formula; symmetry; system; theory; remark; isotropic ¹¹⁵In hyperfine coupling a [MHz]; axial ¹¹⁵In hyperfine coupling b (A∥ = a + 2b) [MHz]
bixbyite In2O3; -; Mo-for-In substitution neighboring an Al-for-In substitution (Mo_In–Al_In), charge +2, spin 1/2, on the In site with 6 O at a mean 2.18 Å and the In site with 6 O at a mean 2.19 Å, about C1 symmetry, nucleus: In with 6 O at 2.11 to 2.28 Å, 3.38 Å from the atom with the most spin; r²SCAN on HSE06 geometries; the isotropic part lacks core polarization; 298; 5.36
InP (indium phosphide); -; In vacancy neighboring P on the In site (V_In–P_In), charge 0, spin 1/2, about Cs symmetry, nucleus: In with 4 P at 2.55 to 2.57 Å, 2.55 Å from the atom with the most spin; DD-PBE0 on HSE06 geometries; "a lower, rearranged state exists; the isotropic part lacks core polarization"; -89.6; -1.46
monoclinic Ga2O3; -; Ga vacancy neighboring an In-for-Ga substitution (V_Ga–In_Ga), charge -1, spin 1, on the Ga site with 4 O at a mean 1.84 Å and the Ga site with 6 O at a mean 2.00 Å, about Cs symmetry, nucleus: In with 6 O at 2.08 to 2.23 Å, part of the defect, 3.51 Å from the atom with the most spin; DD-PBE0 on HSE06 geometries; the isotropic part lacks core polarization; -0.18; 0.17
monoclinic HfO2; P21/c; In on Hf's site next to Zr on Hf's site, charge 0, spin 1/2, about C1 symmetry, nucleus: In with 7 O at 2.09 to 2.49 Å, part of the defect, 2.49 Å from the atom with the most spin; HSE; the isotropic part lacks core polarization; -128; 2.77